At the ωB97X-D3(BJ) level, the gas-phase oxidative addition Pt(PF3)3 + CH4 → PtH(CH3)(PF3)3 shows a Hirshfeld stockholder charge of the first reactant's platinum atom of -0.03 e, a reacting C-H bond distance in reactant 2 of 1.10 Å, a Mayer bond order of the second reactant's reacting carbon–hydrogen bond of 1.00 and a q(C) (Hirshfeld, second reactant) of -0.17 e.